Crystal & Symmetry & System & Theory & CBM depth below vacuum [eV] \\
\hline
(11-20)-oriented BiGeNaTe$_3$ surface & P3m1 & 4.3 Å thick layer & DFT-r2SCAN & 3.3 \\
LiBaInCl6 & P312 & (11-20) surface, 6.6 Å film & DFT-HSE06 & 3.6 \\